HSE06 hybrid DFT gives Ga replacing Mn in tetragonal Mn2K2RbF7 in I4/mmm, no. 139 (1 in 4) (remark: not the ground state) a calculated highest occupied to lowest unoccupied eigenvalue gap of 1.326 eV, a M_tot per cell of 14 μB and a largest on-site spin moment of 4.646 μB.

PET-OMAD-S (machine-learned potential) gives Ca replacing Sr in tetragonal Ni2SrSi2N in I4/mmm, no. 139 (1 in 5) a substitutional energy of -0.1 eV.

DFT (PBEsol) predicts that the (11-20) surface of TiS in P63/mmc (8.0 Å film) has a mean density of states in a window of roughly ±0.2 eV centred on EF of 0.816 states/eV per atom.

DFT (PBEsol) gives a neutral C vacancy (next to 1 Nb, 3 Ta and 2 V) in VTa2NbC4 in I-4m2 (32-atom cell, from the pure elements) a ΔEf of 0.1 eV.

r2SCAN meta-GGA gives the (001) surface of orthorhombic Pd6Fe2V in Fmmm, no. 69 (11.5 Å film) (remark: doubtful) an E_surf of 1.8 J/m2.

DFT (PBEsol) predicts that N replacing O (6-fold site) in tetragonal NpNa4O5 in I4/m, no. 87 (1 in 15) has a M_tot per cell of 2 μB and a largest on-site spin moment of 0.874 μB.

r2SCAN meta-GGA gives monoclinic Ni3Mn2 in C2/m, no. 12 (remark: doubtful: the cells may be in different spin or electronic states, so their differences needn't come from the stated change) a mean density of states in a window of roughly ±0.4 eV centred on EF of 1.151 states/eV per atom and a spin polarisation near the Fermi level of -18.50 %.

DFT-LDA predicts that the (100) surface of tetragonal Cu2PuSi2 in I4/mmm, no. 139 (7.9 Å film) (remark: not the ground state) has a workfunction of 4.2 eV.

DFT-LDA predicts that a neutral N vacancy (site 1 of 7) in Ga6AlN7 in Cm (28-atom cell) has a calculated widest DOS gap near the Fermi level EF of 2.029 eV and a calculated highest occupied to lowest unoccupied eigenvalue gap of 0.000 eV.

DFT-LDA gives the neutral O vacancy (next to 3 Al and 1 Zn) in rhombohedral ordered ZnIn0.5Al1.5O4 in R-3m, no. 166 (28-atom cell, from the pure elements) (remark: doubtful: it includes the strain energy of another functional's geometry) a ΔEf of 7.0 eV.

BEEF-vdW predicts that tetragonal Lu2SrBa2O5Te in I4/mmm, no. 139 has a volume per atom of 21 Å3/atom.

HSE06 hybrid DFT predicts that the (010) surface of monoclinic AgNiSe3 in C2/m, no. 12 (17.3 Å film) has a mean density of states in a window of roughly ±0.2 eV centred on EF of 0.295 states/eV per atom.

PBEsol+D3(BJ) gives monoclinic Al3Au3SeS5 in Cm, no. 8 a mixing enthalpy with respect to R-3m AuAlS2 and R-3m AuAlSe2 of 5.304 meV atom⁻¹.

DFT (PBEsol) gives Pd replacing Ir in rhombohedral Al4Ni2CoIr in R-3m, no. 166 (1 in 4) a mean density of states in a window of roughly ±0.4 eV centred on EF of 0.530 states/eV per atom, a spin polarisation near the Fermi level of -7.30 % and a largest on-site spin moment of 0.477 μB.

HSE06 hybrid DFT gives the neutral S vacancy (next to 1 Cd and 3 Zn) in monoclinic ordered Cd0.4Zn0.6S0.6Se0.4 in Cm, no. 8 (30-atom cell) an average nearest-neighbor outward relaxation at the defect site of 0.033 angstrom and a maximum atomic displacement in the host lattice of 0.736 angstrom.

r2SCAN meta-GGA gives a neutral Ag-on-Mg antisite in orthorhombic CuAg5Mg2 in Pbam, no. 55 (32-atom cell) a mean density of states in a window of roughly ±0.4 eV centred on EF of 0.271 states/eV per atom.

r2SCAN+SOC predicts that the (010) surface of InGa3PSb3 in P1 (10.7 Å film) has an ionization potential of 4.8 eV.

SOGGA predicts that trigonal TiLiRb2Cl6 in P-3m1, no. 164 has a largest on-site spin moment of 0.851 μB.

DFT (PBEsol) predicts that A15 CoV3 has a mean density of states in a window of roughly ±0.4 eV centred on EF of 1.030 states/eV per atom.

HSE12s predicts that orthorhombic NiCoZr2Sb2 in Fdd2, no. 43 has a mean density of states in a window of roughly ±0.4 eV centred on EF of 0.343 states/eV per atom.

AM05 gives the (100) surface of tetragonal BiSr4Te2Br in I4/mmm, no. 139 (6.6 Å film) an electron affinity (EA) of 1.9 eV.

HSE06 hybrid DFT predicts that the neutral Ta vacancy (next to 4 Ta and 12 V) in trigonal V8Ta3Ti in P3m1, no. 156 (36-atom cell) has a mean density of states in a window of roughly ±0.4 eV centred on EF of 0.829 states/eV per atom.

r2SCAN+D3(BJ)-ATM predicts that Cd replacing Ti in tetragonal Pd2Ti in I4/mmm, no. 139 (1 in 9) has a mean density of states in a window of roughly ±0.4 eV centred on EF of 0.585 states/eV per atom.

DFT-LDA gives tetragonal TaPO5 in P4/nmm, no. 129 a calculated widest DOS gap near the Fermi level EF of 3.798 eV and a calculated highest occupied to lowest unoccupied eigenvalue gap of 3.798 eV.